* gas-phase reaction ZnH(NEt2) → ZnH + NEt2: a collision-limit estimate on ωB97M-V//PBE0-D3(BJ) (remark: not checked against measurements; unsure, as CCSD(T) disagrees) maximum possible log10 k∞ at 200 °C, k∞ in s⁻¹ -14.5, maximum possible log10 k∞ at 300 °C, k∞ in s⁻¹ -8.8, maximum possible log10 k∞ at 400 °C, k∞ in s⁻¹ -4.8
* gas-phase reaction ZrF4(OH2) → ZrF4 + H2O: a collision-limit estimate on r2SCAN-D4//PBE0-D3(BJ) (remark: not checked against measurements) maximum possible log10 k∞ at 200 °C, k∞ in s⁻¹ 8.6, maximum possible log10 k∞ at 300 °C, k∞ in s⁻¹ 9.8, maximum possible log10 k∞ at 400 °C, k∞ in s⁻¹ 10.7
* gas-phase reaction [GaH2(OiPr)]2 → 2 GaH2(OiPr): a collision-limit estimate on ωB97M-V//PBE0-D3(BJ) (remark: not checked against measurements) maximum possible log10 k∞ at 200 °C, k∞ in s⁻¹ -0.9, maximum possible log10 k∞ at 300 °C, k∞ in s⁻¹ 2.8, maximum possible log10 k∞ at 400 °C, k∞ in s⁻¹ 5.4
* gas-phase reaction Fe(C2H4)(CO)4 → Fe(CO)4 + C2H4: a collision-limit estimate on PBE0-D3(BJ) (remark: not checked against measurements; a ground state's spin is unsure) maximum possible log10 k∞ at 200 °C, k∞ in s⁻¹ 7.1, maximum possible log10 k∞ at 300 °C, k∞ in s⁻¹ 9.2, maximum possible log10 k∞ at 400 °C, k∞ in s⁻¹ 10.8